First-principles data

the cubic ScAuSn (110)/cubic SnTe (110) interface was studied in r²SCAN+rVV10, where its work of separation (WoS) equals 1.63 J/m^2, its shortest nearest-neighbour distance across the interface equals 2.84 Å and its interface dipole barrier equals -0.0257 eV.
Within r²SCAN, cubic perovskite BaMoO3 (#221) is found to have a misfit strain for the best symmetry-preserving match to SrTiO3(001) of 3.6 %, a minimum matching area on SrTiO3(001) within 2% lattice mismatch of 153 Å², an epitaxial strain on SrTiO3(001) (best simple symmetry-preserving lattice match) of 3.65 % and a misfit strain for the best simple lattice match to SrTiO3(001) of 3.6 %.